DFT results

AlGaF6 (10-10) (R-3) by r²SCAN → surface formation energy 0.97 J/m^2
AuLiO2 (203) (P42/mmc) by r²SCAN (remark: may be polar) → surface formation energy 1.34 J/m^2
Na2Li2Sr2CaSi2N6 (Cm), (010) surface by r²SCAN → surface formation energy 0.80 J/m^2
MgGaAlO4 (Imma), (001) surface by r²SCAN → surface formation energy 1.69 J/m^2